According to DFT (PBEsol), the nonpolar orthorhombic Pbcn polymorph of Hf$_{0.5}$Zr$_{0.5}$O$_{2}$ at an Ti cation fraction of 12.5% (epitaxially strained to the (111) plane of the polar phase at +2% biaxial strain, in its own lowest-energy orientation, single Hf$_{14}$Zr$_{14}$Ti$_{4}$O$_{64}$ SQS) (remark: not checked against measurements) has an energy relative to the polar o-phase (Pca2_1) film of 23.8 meV per formula unit. At the DFT (LDA) level, the tetragonal (P42/nmc) phase of ZrO$_{2}$ doped with Ga on 6.25% of cation sites, with 1.56% of the O sites vacant for charge compensation (epitaxially strained to the (111) plane of the polar phase at +1% biaxial strain, in its own lowest-energy orientation, single Zr$_{30}$Ga$_{2}$O$_{63}$ SQS) (remark: the same calculation in r2SCAN+rVV10 missed its lab check) shows an energy relative to the polar o-phase (Pca2_1) film of -10.1 meV per formula unit. At the HSE06 on r²SCAN+rVV10 geometries level, polar orthorhombic (Pca21) ZrO2 with Nd on 6.25% of the cation sites and compensating vacancies on 1.56% of the O sites (clamped to the polar phase's (001) plane at -2% biaxial strain, in its own lowest orientation, one quasi-random Zr30Nd2O63 cell) (remark: not checked against measurements) shows an energy relative to the polar o-phase (Pca2_1) film of -21.1 meV per formula unit. According to DFT (PBEsol), Sn-doped antipolar orthorhombic Pbca ZrO$_{2}$ with 6.25% of the cation sites occupied by Sn (epitaxially strained to the (111) plane of the polar phase at -2% biaxial strain, in its own lowest-energy orientation, single Zr$_{30}$Sn$_{2}$O$_{64}$ SQS) (remark: not checked against measurements) has an energy relative to the polar o-phase (Pca2_1) film of -19.1 meV per formula unit. According to DFT (LDA), Sr-substituted Pbca Hf$_{0.5}$Zr$_{0.5}$O$_{2}$ (antipolar orthorhombic), Sr/(all cations) = 3.12%, compensating O vacancy site fraction = 1.56% (epitaxially strained to the (001) plane of the polar phase at 0% biaxial strain, in its own lowest-energy orientation, single Zr$_{16}$Hf$_{15}$SrO$_{63}$ SQS) (remark: not checked against measurements) has an energy relative to the polar o-phase (Pca2_1) film of -13.4 meV per formula unit. According to DFT (LDA), In-substituted Pbca HfO$_{2}$ (antipolar orthorhombic), In/(all cations) = 6.25%, compensating O vacancy site fraction = 1.56% (epitaxially strained to the (111) plane of the polar phase at 0% biaxial strain, in its own lowest-energy orientation, single Hf$_{30}$In$_{2}$O$_{63}$ SQS) (remark: not checked against measurements) has an energy relative to the polar o-phase (Pca2_1) film of -12.9 meV per formula unit. According to r²SCAN+rVV10, vacancy-compensated Ba-doped Pca2₁ Hf$_{0.5}$Zr$_{0.5}$O$_{2}$, Ba on 6.25% of cation sites and vacancies on 3.12% of O sites (epitaxially strained to the (001) plane of the polar phase at +2% biaxial strain, in its own lowest-energy orientation, single Hf$_{15}$Zr$_{15}$Ba$_{2}$O$_{62}$ SQS) (remark: not checked against measurements) has an energy relative to the polar o-phase (Pca2_1) film of -18.8 meV per formula unit. According to DFT (r2SCAN), the tetragonal (P42/nmc) phase of ZrO$_{2}$ doped with Gd on 12.5% of cation sites, with 3.12% of the O sites vacant for charge compensation (epitaxially strained to the (111) plane of the polar phase at +2% biaxial strain, in its own lowest-energy orientation, single Zr$_{28}$Gd$_{4}$O$_{62}$ SQS) (remark: the same calculation in r2SCAN+rVV10 missed its lab check; the polar phase is strongly distorted; a more distorted form of the stress-free polar phase is lower; the tetragonal cell is distorted, and is tetragonal only on average) has an energy relative to the polar o-phase (Pca2_1) film of -41.0 meV per formula unit. At the DFT (PBEsol) level, antipolar orthorhombic (Pbca) ZrO2 with La on 6.25% of the cation sites and compensating vacancies on 1.56% of the O sites (clamped to the polar phase's (001) plane at 0% biaxial strain, in its own lowest orientation, one quasi-random Zr30La2O63 cell) (remark: not checked against measurements) shows an energy relative to the polar o-phase (Pca2_1) film of -3.1 meV per formula unit. According to r²SCAN+rVV10, antipolar orthorhombic (Pbca) ZrO2 with Ce on 12.5% of the cation sites (clamped to the polar phase's (111) plane at +2% biaxial strain, in its own lowest orientation, one quasi-random Zr28Ce4O64 cell) (remark: not checked against measurements) has an energy relative to the polar o-phase (Pca2_1) film of 6.9 meV per formula unit. At the DFT (r2SCAN) level, the tetragonal (P42/nmc) phase of Hf$_{0.5}$Zr$_{0.5}$O$_{2}$ doped with Zn on 3.12% of cation sites, with 1.56% of the O sites vacant for charge compensation (epitaxially strained to the (111) plane of the polar phase at 0% biaxial strain, in its own lowest-energy orientation, single Zr$_{16}$Hf$_{15}$ZnO$_{63}$ SQS) (remark: the same calculation in r2SCAN+rVV10 missed its lab check) shows an energy relative to the polar o-phase (Pca2_1) film of 36.3 meV per formula unit. According to DFT (PBEsol), vacancy-compensated Ba-doped Pca2₁ HfO$_{2}$, Ba on 6.25% of cation sites and vacancies on 3.12% of O sites (epitaxially strained to the (111) plane of the polar phase at -2% biaxial strain, in its own lowest-energy orientation, single Hf$_{30}$Ba$_{2}$O$_{62}$ SQS) (remark: not checked against measurements) has an energy relative to the polar o-phase (Pca2_1) film of 0.0 meV per formula unit.